Calculations on the gas-phase ion-pair formation e⁻ + ZrCl4(NMe3) → ZrCl3(NMe3)⁺ + Cl⁻ + e⁻ with r2SCAN-D4//ωB97X-D3(BJ) (remark: not checked against measurements) yield a thermochemical threshold energy at 0 K of 6.85 eV.

Calculations on wurtzite AlN in which Hf replaces 4.17% of the cations and C replaces 4.17% of the anions (no applied stress, one quasirandom Al46Hf2C2N46 supercell, single-domain homogeneous reversal by way of the h-BN-type structure) with r2SCAN+rVV10 (remark: this method missed its lab check; real films switch at far lower fields) yield an intrinsic coercive field from the path's steepest slope (forward) of 28.4 MV/cm and an intrinsic coercive field from the path's steepest slope (backward) of 26.9 MV/cm.

With RPBE//r2SCAN+rVV10, we obtain for the etch step CH3F(g) → CH3 (on 1 O) + F (on 1 Zr) (CH3F breaking its C-F bond) on uncovered monoclinic ZrO2 (-111) (in-plane supercell area: 1.33 nm2) (remark: not checked against measurements) an activation barrier (from the adsorbed state) of 1.65 eV, a transition-state energy (relative to the separated reactants) of 1.54 eV and a reverse barrier of 2.73 eV.

Calculations on an As-on-Hf substitution in baddeleyite-type HfO2 (spin magnetic moments of 0 and 1 μB in charge states +1 and 0, respectively) with HISS (remark: one charge is never the lowest (negative U); the host also self-traps holes; such values missed their lab check) yield an emission width at 0 K (hole capture at charge 0) of 0.51 eV.

With DFT-PBEsol, we obtain for Hf0.5Zr0.5O2:Ce (Pca2₁, Ce on 12.5% of cation sites) (σ = 0, Hf14Zr14Ce4O64 SQS (one configuration), homogeneous P reversal through Pbcm, O anions traversing the metal planes) (remark: the same calculation in r2SCAN+rVV10 missed its lab check; real films switch at far lower fields) an intrinsic coercive field from the path's steepest slope (forward) of 15.0 MV/cm and an intrinsic coercive field from the path's steepest slope (backward) of 15.0 MV/cm.

With DFT-HSE06, we obtain for the Mg interstitial in zinc-blende BN (in the lowest-lying minimum on its diffusion path) (remark: not checked against measurements) a relaxation volume (charge +2, Fermi level at the valence band top) of 13.6 Å³ and a relaxation volume (charge +2, Fermi level at the conduction band bottom) of 14.6 Å³.

Calculations on Ag impurity in cubic TiN (space group #225) (rich limits from the elemental reference phases or the onset of spontaneous vacancy formation, neglecting secondary compound phases) with PBEsol on r2SCAN geometries (remark: not checked against measurements) yield an equilibrium activation energy of diffusion as an interstitial, from its most stable site (Ti-rich) of 7.33 eV and an equilibrium activation energy of diffusion as an interstitial, from its most stable site (N-rich) of 9.87 eV.

With harmonic transition-state theory on r2SCAN+rVV10//rev-vdW-DF2, we obtain for Hacac* → acac* + H* on the Ir(211) surface (Hacac: acetylacetone (enol), acac: acetylacetonate) (remark: the same calculation in rev-vdW-DF2 missed its lab check on barriers) a log10 of the forward rate constant in s⁻¹ (200 °C) of 7.1, a log10 of the forward rate constant in s⁻¹ (300 °C) of 8.2, a log10 of the forward rate constant in s⁻¹ (400 °C) of 8.9, a log10 of the backward rate constant in s⁻¹ (300 °C, per site at unit coverages) of 0.9 and a log10 of the reaction probability per collision from the gas (300 °C) of 0.0.

With DFT-HSE06, we obtain for one absorbed water molecule (undissociated or split into a hydroxyl pair) in an amorphous oxide with cation ratio In:Ga:Zn = 4:1:1 (at a site beside a void where it rests at charge 0 as two hydroxyls, with O bonded to Ga at 1.86 Å, In at 2.19 Å, and O bonded to Zn at 2.10 Å, In at 2.25 Å, In at 2.27 Å, Fermi level at the conduction band minimum, against water vapour) (remark: a learned potential made the glass; not checked against measurements, and a related check on crystals missed; without dispersion; one site in one model) a formation energy (charge 0) of -0.75 eV.

Calculations on the aqueous cleavage of the Si-H bond of Si(SiH3)(PH2)(OH)-H (a cluster model of silicon with phosphorus) by water (3 further explicit waters, in pure water, associative path) with r2SCAN-D4/SMD//B3LYP-D4 (remark: this method missed its lab check) yield a Gibbs energy barrier at 25 °C (largest rise from the reactants or any minimum reached first) of 76.4 kJ/mol and a log10 of the Eyring rate per bond in s⁻¹ (25 °C, in pure water) of -0.6.

With one-shot HSE06 on r2SCAN+rVV10 orbitals and geometries, we obtain for a free-standing (011) film of 8 cation layers cut from polar orthorhombic (Pca21) Hf0.5Zr0.5O2 (polar axis c, Hf and Zr in alternate planes, at -1.5% biaxial strain, with 1 × (OH⁻ added on the positive face and H⁺ added on the negative face) per 36 Å² cell) (remark: not checked against measurements; sensitive to the arrangement of H; the k-mesh can miss a band edge) an ionisation energy (polarization's positive face) of 7.66 eV, an ionisation energy (polarization's negative face) of 6.74 eV, an electron affinity (polarization's positive face) of 2.33 eV, an electron affinity (polarization's negative face) of 1.40 eV and a calculated band gap (counting any surface states) of 5.34 eV.

Calculations on the gas-phase dissociation AlH2(iPr) → AlH(iPr) + H with PBE0-D3(BJ)//ωB97X-D3(BJ) (remark: not checked against measurements) yield a bond dissociation energy at 0 K of 3.35 eV.

Calculations on the reaction [S]* + Hf(OtBu)4 → OtBu* + [S]Hf(OtBu)3* (Hf(OtBu)4 = tetrakis(tert-butoxo)hafnium) at a full inhibitor layer of butanethiol (bound by BuSH → C4H9* + S* + ½ H2; 2.7 per nm²), less one molecule per cell, on bare W(110) slab (1.48 nm² periodic slab model) with rev-vdW-DF2//r2SCAN+rVV10 (remark: not checked against measurements; the separated products may be too high) yield a reaction energy (from the separated reactants to the separated products) of 3.36 eV.

Calculations on an isolated pair of neutral Sr and Ru atoms (lowest electronic state found, spin-unrestricted) with scalar-relativistic Hartree-Fock (remark: the basis may hold a barely bound electron too tightly; unlike r2SCAN's) yield a net number of unpaired spins (0.4 Å apart) of 2.

Calculations on a two-atom system of uncharged O and Ge in free space (lowest-lying electronic state obtained) with scalar-relativistic r2SCAN yield an energy of the next electron configuration found above the lowest (0.15 Å apart) of 0.51 eV, an energy of the next electron configuration found above the lowest (0.2 Å apart) of 0.98 eV, an energy of the next electron configuration found above the lowest (0.3 Å apart) of 0.92 eV, an energy of the next electron configuration found above the lowest (0.45 Å apart) of 0.80 eV, an energy of the next electron configuration found above the lowest (0.5 Å apart) of 0.13 eV and an energy of the next electron configuration found above the lowest (0.6 Å apart) of 0.59 eV.

With r2SCAN+rVV10, we obtain for wurtzite-structure AlN containing 8.33 at.% beryllium and 8.33 at.% titanium relative to total cations (zero stress, one Al40Be4Ti4N48 special quasirandom structure (SQS)) an effective coordination number of N of 4.0 and a mean bond length of N of 1.885 Å.

Calculations on H interstitial in 3:1:2 (In:Sn:Zn) amorphous In-Sn-Zn oxide (structure 4, 145 atoms per cell) with DFT-HSE06 (remark: a learned potential made the glass; not checked against measurements; the RPA puts such levels lower in energy) yield a transition level below conduction band (+1/-1, between each charge's most stable site, counting only the hydride at -1) of -1.15 eV and a transition level below conduction band (+1/-1, between each charge's most stable site) of -0.58 eV.

Calculations on cation-deficient wurtzite AlN with 2.08% of cation sites vacant to compensate Zr on 6.25% of cation sites ((0001) film, +3% biaxial strain, one Al44Zr3N48 SQS, single-domain) with DFT-r2SCAN (remark: the same calculation in r2SCAN+rVV10 missed its lab check) yield a piezoelectric constant d33,f of a clamped film (along its normal) of 11.32 pm/V.

With r2SCAN+rVV10, we obtain for an O atom (in BClHO; bonded to H and B; accepting an H bond from O, donating an H bond to O) of the adsorbed product of the step O-BCl2* + H2O → O-BCl(OH)* + HCl (earlier: BCl3 binds at O-H and loses Cl as HCl) on α-cristobalite SiO2(101) surface with 4.9 single silanol groups per nm² (at a coverage of 0.61/nm²) (remark: the product may have lower forms) a bond length O-H of 0.98 Å, a bond length O-B of 1.35 Å, a hydrogen-bond length from H to its acceptor (accepted from O) of 2.04 Å, a hydrogen-bond length from H to its acceptor (donated to O) of 1.89 Å and a height above the adsorbate-free surface's top heavy atom of 1.3 Å.

With scalar-relativistic ωB97M-V, we obtain for a two-atom system of uncharged N and Al in free space (lowest-energy state found, zero impact parameter, as a function of c.m. collision energy) (remark: not checked against measurements) a distance of closest approach (at 1 eV) of 1.357 Å, a distance of closest approach (at 3 eV) of 1.284 Å, a distance of closest approach (at 10 eV) of 1.143 Å, a distance of closest approach (at 30 eV) of 0.946 Å, a distance of closest approach (at 100 eV) of 0.675 Å and a distance of closest approach (at 300 eV) of 0.4726 Å.

With transition-state theory on r2SCAN-D4//PBE0-D3(BJ), we obtain for the gas-phase reaction ZrCl3(NHiPr) → ZrHCl3 + HN=CMe2 (remark: not checked against measurements; the saddle lies below the separated products) a log10 of the high-pressure rate constant in s⁻¹ (200 °C) of -5.0, a log10 of the high-pressure rate constant in s⁻¹ (300 °C) of -0.8 and a log10 of the high-pressure rate constant in s⁻¹ (400 °C) of 1.8.

Calculations on Pt on Co's site in B20 CoSi (space group P213) with DFT-PBEsol (remark: a doubtful electronic state; not checked against measurements) yield a lowest principal value of the elastic dipole (positive if it expands the crystal) of 9.9 eV, a middle principal value of the elastic dipole (positive if it expands the crystal) of 9.9 eV and a highest principal value of the elastic dipole (positive if it expands the crystal) of 12.0 eV.

With r2SCAN with semicore states, we obtain for an O atom (bonded to 1 In, 1 Ga and 1 Zn at 1.82 to 2.05 Å) in a-InGaZnO4 at a low density of 5.53 g/cm³ (melt-quench model no. 2, without defects) (remark: such values missed their lab check; a learned potential made the glass) a quadrupole coupling C_Q of ¹⁷O of 4.62 MHz.

Calculations on cubic Ta (space group #229) (under [111] uniaxial tensile stress) with DFT-PBEsol yield a true tensile stress (at 10% tensile strain) of 12.1 GPa, a true tensile stress (at 12.5% tensile strain) of 14.5 GPa, a true tensile stress (at 15% tensile strain) of 17.3 GPa, a true tensile stress (at 17.5% tensile strain) of 19.9 GPa and a true tensile stress (at 20% tensile strain) of 22.4 GPa.